With r2SCAN meta-GGA, we obtain for CuGaOS in P2₁/c, No. 14 a volume of 17 Å^3/atom. With r2SCAN meta-GGA, we obtain for Y6NbO12 in R-3 a volume of 14 Å^3/atom.